Q: What does r2SCAN+rVV10 give for a La3ZnO(110) slab in Imma (outermost layer a half-occupied layer of O, subsurface La)?
A: The surface energy is 1.10 J/m2.